The etch step (*Ge)(*Si)(*SiH)GeH + H2O(g) → (*Ge)(*SiH)GeH(OH) + *SiH (H2O breaking the Ge-Si back bond) on Si0.5Ge0.5(100)-(2×1), with one H on each dimer atom (at the Ge that starts bonded to H at 1.54, Si at 2.40, Si at 2.46 and Ge at 2.44 Å, whose 2.40 Å bond breaks, 1.22 nm² cell) was studied in transition-state theory on RPBE//r2SCAN+rVV10 (remark: r2SCAN+rVV10 missed its lab check on barriers; one random arrangement of the alloy), where its log₁₀[r(1 Torr, 25 °C)/s⁻¹] for reaction from the gas phase (r per free site) equals -29.6, its log₁₀[r(1 Torr, 250 °C)/s⁻¹] for reaction from the gas phase (r per free site) equals -15.9 and its log₁₀[r(1 Torr, 600 °C)/s⁻¹] for reaction from the gas phase (r per free site) equals -8.5.
Within PBE0-D3(BJ) on r2SCAN+rVV10 geometries, the reaction Si-O + HF → Si-F + H-O of one molecule with one Si-O bond in Na2Si2O5 glass (a single typical 1.64 Å bond between the attacked Si (bound to 4 O) and the leaving O (bound to 2 Si, bond angle 130°)) (remark: a learned potential made the glass) is found to have a calculated zone-center band gap of the bare supercell before adding the molecule of 5.85 eV, a calculated E_g (supercell, Γ, pre-reaction complex) of 5.89 eV and a calculated zone-centre energy gap of the cell at the product geometry of 5.92 eV.
Within LAK on r2SCAN geometries, an O atom (bonded to 4 In at 2.06 to 2.25 Å) in amorphous In-Zn oxide (In:Zn = 1:2) (defect-free, quenched sample 6) (remark: such values missed their lab check; a learned potential made the glass) is found to have a ¹⁷O quadrupole coupling constant (C_Q) of -2.63 MHz.
An O vacancy holding one H (charge 0; as H on metal; the missing O was bonded to 1 Ga and 2 Zn; nearest metals Ga at 1.6 Å, Zn at 1.9 Å, Zn at 1.9 Å, Zn at 2.9 Å and Ga at 3.2 Å) in amorphous oxide of Ga and Zn in the atomic ratio 1:5 was studied in HSE06 on r2SCAN geometries (remark: not checked against measurements; a learned potential made the glass; it may ionize in a larger cell; this form is never the stable one in HSE06), where its overall ESR hyperfine broadening from In, Ga and H nuclei (standard deviation σ) equals 73.4 mT, its rms EPR linewidth ΔB_rms (whole pattern, In, Ga and H hyperfine structure, top-contributing nucleus left out) equals 3.7 mT and its participation ratio P of the spin distribution (~150-atom cell, whole cell = 1) equals 0.049.
The band of the rock of CH3 bonded to Mg and Si (mixed with the rock of CH3 bonded to Si; the higher in wavenumber of 2 such; one mode per cell) at the reacting site after the step SiMe3(NMe2) → SiMe3* + NMe2* on bare (100) surface of MgO (cell area 1.4 nm²) was studied in HSE06-D3(BJ) (remark: not checked against measurements; the product may have lower forms), where its I_IR per cell (E ⊥ surface) equals 0.1 km/mol.
the bond-breaking step CH3CCHCCH2* → CH2CCH* + CH3C* on the Al/Cu-terminated (101) slab of θ-CuAl2 was studied in RPBE//rev-vdW-DF2 (remark: not checked against measurements), where its reaction energy with each species adsorbed separately equals 0.74 eV.
Within DD-PBE0, the F dopant at the O site of amorphous Ga-Zn-O with cation ratio Ga:Zn = 1:1 (at an O site with original bond lengths of 1.84 and 1.89 Å (Ga–O) and 1.91 Å (Zn–O), E_F at the CBM, relative to ½F2 and ½O2) (remark: a learned potential made the glass; not checked against measurements; one site in one model; includes a lasting rearrangement of the glass) is found to have a defect formation energy E^f[X^q] for q = +1 of 0.37 eV.
The complex formed by a N vacancy and a Ti dopant on a Si site in beta-trisilicon tetranitride (on N bonded to 3 Si at 1.74 Å on average, magnetization 0 μB per cell at charge -1 and 1 μB per cell at charge -2, not the lowest-energy form at charge -1) was studied in HISS (remark: this method missed its lab check), where its E(−/2−) - E_VBM equals 4.12 eV and its E_CBM - E(−/2−) equals 2.51 eV.